Simulation summary

formula; symmetry; case; functional; remark; result
amorphous InGaZnO4; -; "O atom (bonded to 1 In, 2 Ga and 1 Zn; 3.41 Å from the defect) at interstitial H (charge -1; as a hydroxyl; nearest metals Zn at 2.5 Å, Zn at 2.5 Å, Ga at 2.7 Å, In at 2.9 Å and Ga at 3.0 Å)"; HSE06 on r2SCAN geometries; "such values missed their lab check; a learned potential made the glass; it may ionize in a larger cell; metals trap two of the electrons, and in HSE06 such forms are almost never as stable as charge +1"; ¹⁷O quadrupole coupling constant (C_Q) -3.17 MHz
the Σ3 (111)[1-10] symmetric tilt grain boundary in L12 Al3Sc; -; -; LAK + Landauer transport; the same calculation in r2SCAN missed its lab check on pure metals' clean boundaries; "specific resistance (resistance × area) 0.706 fΩ m²; mean electron reflection probability 27.8 %; area-normalised Landauer conductance, G/A 0.3935 ×10¹⁵ S/m²"
[Cr(HO2)(OH)(H2O)4]⁺(aq); -; "octahedral, quartet, ligand bound by 1 O, protonated at O; ligand, in any protonation state: peroxide"; ωB97M-V/SMD//B3LYP-D4 with no outer waters; -; "IAO charge on Cr 1.51 e; q_IAO(HO2 ligand) -0.66 e; average H2O ligand charge (IAO) 0.17 e; IAO fragment charge of the hydroxido ligand -0.54 e; intrinsic atomic orbital (IAO) charge of the most positive hydrogen 0.445 e; unpaired spin population on the Cr atom 2.89"
the aqueous equilibrium [Fe(H2O)6]³⁺ + C6H5O⁻ ⇌ [Fe(C6H5O)(H2O)5]²⁺ + H2O; -; ligand, in any protonation state: phenolate; PBE0-D3(BJ)/SMD//B3LYP-D4 with 12 explicit outer waters; "the same calculation in ωB97M-V/SMD missed its lab check; the method's mean absolute error on like measurements is 2.2 log units; a ligand is largely a radical, so the oxidation state is only formal"; log10 of the stability constant at 25 °C 6.1
gas-phase dissociative electron attachment e⁻ + RhCp(PF3) → Rh(PF3)⁻ + Cp; -; -; ωB97M-V//ωB97X-D3(BJ); "not checked against measurements; a ground state's spin is unsure"; reaction threshold energy from thermochemistry at 0 K 1.67 eV
reaction Ta((CH3)3CN)(N(CH3)2)* → Ta(N(CH3)2)* + (CH3)3CN* on Al-terminated Al3Ta(110); -; -; harmonic transition-state theory on r2SCAN+rVV10//rev-vdW-DF2; the same calculation in rev-vdW-DF2 missed its lab check on barriers; "log10(k_f/s⁻¹) at 200 °C -6.7; log10(k_f/s⁻¹) at 300 °C -3.3; log10(k_f/s⁻¹) at 400 °C -0.8; log10 of the reverse reaction rate per site in s⁻¹ at unit coverages and 300 °C 5.4"
hexagonal La2O3; P-3m1; interstitial O, charge +1, spin 1/2, about Ci symmetry, nucleus: La with 7 O at 2.28 to 2.73 Å, 2.55 Å from the atom with the most spin, mean of 2 alike; PBEsol on HSE06 geometries; this charge is never the stable one; Voronoi spin population of the atom 0.011 electrons
second transition state in the aqueous cleavage of the Si-H bond of Si(OH)-H on an edge of a ten-atom cage cut from silicon and capped with H, as on a (100) face (a cluster model of silicon) by HF2⁻; -; "3 further explicit waters, etchant at 1 mol/L, associative path; at this point: Si-H breaks and 2 H transfers"; ωB97M-V/SMD//B3LYP-D4; -; "Si(central)–H(leaving) Wiberg index 0.37; central Si atomic charge (IAO) 1.05 e; IAO charge q(H) of the leaving atom -0.30 e"
wz-AlN:Mg,Sn with 12.5% Mg and 12.5% Sn as percentages of all cation sites; -; σ = 0, single SQS configuration, Al36Mg6Sn6N48; r2SCAN+rVV10; -; "mean basal-plane Born effective charge of N (⊥ c) -2.54 e; mean c-axis Born effective charge of N -2.70 e"
amorphous In-Ga-Zn oxide (In:Ga:Zn = 2:1:1); -; Zn atom (bonded to 4 O at 1.94 to 2.07 Å), defect-free, quenched sample 5; r2SCAN with semicore states; "such values missed their lab check; a learned potential made the glass"; ⁶⁷Zn quadrupolar coupling constant C_Q 18.9 MHz
isolated Ni adatom on W(100); -; -; transition-state theory on RPBE with r2SCAN+rVV10's prefactor; the same calculation in r2SCAN+rVV10 missed its lab check on barriers; "single-path hopping rate in the most favourable direction at 25 °C 0.010 s⁻¹; single-path hopping rate in the most favourable direction at 100 °C 8.7 s⁻¹; single-path hopping rate in the most favourable direction at 250 °C 19000 s⁻¹; single-path hopping rate in the most favourable direction at 400 °C 1.4e+06 s⁻¹"
first transition state (TS1) in the aqueous reaction of F⁻ with Zr(OH)3-OZr(OH)3 (ZrO2 model cluster, Zr-O scission); -; "3 further explicit waters, etchant at 1 mol/L, a path on which the metal first binds the new group; at this point: Zr-F forms"; ωB97M-V/SMD//B3LYP-D4; -; "Zr(central)–O(leaving) Wiberg index 0.50; central Zr atomic charge (IAO) 1.77 e; IAO charge q(O) of the leaving atom -0.84 e; Wiberg bond index (WBI) for the incipient Zr–F bond 0.06"
the gas-phase dissociation TiF2(NH2) → TiF(NH2) + F; -; -; CCSD(T)//ωB97X-D3(BJ); not checked against measurements; ΔE_diss(0 K) 6.64 eV
aqueous-phase reaction of OH⁻ with SiH2(OH)-SiF3 (Si cluster model) that breaks the Si-Si bond; -; 1 M etchant, 3 more waters treated explicitly, associative channel; PBE0-D3(BJ)/SMD//B3LYP-D4; this method missed its lab check; "free energy of the pre-reaction complex with respect to the isolated reactants at 25 °C -24.2 kJ/mol; ΔG_TS1 vs. isolated reactants (Si–O bond making plus 2 H transfers, T = 25 °C) 22.8 kJ/mol; G(first intermediate, adduct) − G(separated reactants) at 25 °C -22.8 kJ/mol; relative Gibbs energy of TS2 (Si-Si cleavage, 25 °C, separated reactants = 0) -13.5 kJ/mol; G(INT2) − G(separated reactants) at 25 °C (bond broken, new group on the center) -52.5 kJ/mol; Gibbs energy of the third transition state relative to the separated reactants (2 Si-O bonds form and H transfer, 25 °C) -3.4 kJ/mol"
one Na atom on free-standing monolayer 1H-MoSe2 with a vacancy of one Mo and three of its Se neighbours (cut from the upper face); -; -; r2SCAN+rVV10; not checked against measurements; "through-sheet diffusion barrier from above, starting at the landing site 1.21 eV; E_a for penetration of the sheet from below, from the landing site 1.16 eV"
AlSb; F-43m; (111) ESF; r2SCAN; -; "excess volume per unit fault area, ΔV/A 0.03 Å; electron potential-energy step across the fault, towards the cation face 0.006 eV"
gas-phase ion-pair formation e⁻ + dmp → CH2NMe2⁻ + C2H4⁺ + e⁻; -; parent molecule: 3-dimethylaminopropyl radical; PBE0-D3(BJ)//ωB97X-D3(BJ); not checked against measurements; reaction threshold energy from thermochemistry at 0 K 11.39 eV
isolated Zn atom on defective free-standing ML 1H-MoS2 (one V_S, upper S sublayer); -; -; r2SCAN+rVV10; this method missed its lab check; "E_b at the lowest-energy site, relative to the free atom (positive = bound) 1.08 eV; energy at the penetration transition state, referenced to the free atom 3.89 eV; lowest-energy-site energy with respect to bulk zinc 0.61 eV; E_f of the penetration transition state (μ_Zn = bulk Zn) 5.58 eV; energy change from an adatom on the pristine sheet to the most stable site -0.89 eV; ΔE_TS for passing through the sheet (ref. adatom on pristine sheet) 4.08 eV"
pristine NiSi(010) in the Pnma setting with b as the smallest lattice parameter; -; "surface Ni atom (bonded to H and 4 Si; 0.1 Å above the adsorbate-free surface's top heavy atom) beside intact adsorbed SiH3Cl, 0.89 nm⁻² coverage"; RPBE ΔSCF on r2SCAN+rVV10 geometries; "its lab check passed, but had no case like this; the thin slab distorts; the surface is metastable, as it has a lower form; partly dissociated, with a bond stretched by over 18%; at best metastable, as a reacted form is lower"; E_B(Ni 2p3/2) − E_B(substrate Ni 2p3/2) -0.80 eV
ordered Hf0.5Zr0.5O2; Pc; O_i, polar orthorhombic phase, Hf and Zr in alternate (001) planes, charge -1, spin 1/2, about C1 symmetry, nucleus: O with 2 Hf at 2.06 to 2.15 Å and 1 Zr at 2.09 Å, 2.51 Å from the atom with the most spin; HSE06; this charge is never the stable one; "isotropic part of the ¹⁷O hyperfine tensor -5.13 MHz; ¹⁷O dipolar hyperfine coupling T (A∥ = a_iso + 2T) -4.50 MHz; eQV_zz/h at the ¹⁷O nucleus 1.91 MHz; η_EFG 0.28; Voronoi spin population of the atom 0.024 electrons; integrated s spin density inside the atomic PAW sphere 0.001 electrons"
free-standing (110) film of 10 cation layers cut from zinc blende (F-43m) AlN; -; 2×2 slab supercell, top and bottom each binding 5 H2O per 54 Å² cell, (hkl) in the 4.4 × 4.4 × 4.4 Å setting; one-shot HSE06 on r2SCAN+rVV10 orbitals and geometries; "not checked against measurements; sensitive to the arrangement of H"; shift in bulk-based ionization potential from the bare-slab value (averaged over both surfaces) 0.20 eV
amorphous Al2O3 with 7.2×10¹⁴ OH/cm²; -; "reaction triazole → C2H2N3* + H* (by N-H scission; triazole = 1,2,4-triazole), slab cell with a surface area of 1.11 nm²"; ωB97M-V//r2SCAN+rVV10; "r2SCAN+rVV10 missed its lab check on barriers; one patch of a glass that a learned potential made; other bonds change too; the slab has a lower form"; saddle-point energy relative to the isolated reactants -0.70 eV
cubic diamond (C); -; V_C, charge +1, spin 1/2, about C2v symmetry, nucleus: C with 4 C at 1.54 to 1.56 Å, 2.42 Å from the atom with the most spin, mean of 4 alike; PBEsol on HSE06 geometries; -; "carbon-13 contact hyperfine coupling 20.3 MHz; ¹³C anisotropic hyperfine parameter b (A∥ = a + 2b) 3.32 MHz; Voronoi spin population of the atom 0.025 electrons"
an O vacancy with added N near the interface of amorphous Al2O3 on amorphous InGa3Zn2O8; -; 5.2 Å into the amorphous Al2O3 from interface 1; r2SCAN; "one site in one model; not checked against measurements"; "binding energy of N relative to a free N atom (positive if bound), charge state +1 before and after binding 4.26 eV; binding energy of N relative to a free N atom (positive if bound), charge state 0 before and after binding 6.33 eV"